CsAgLi₂Sn₂S₄ [Cm] was studied in r2SCAN, where its volume equals 30 Å³/atom.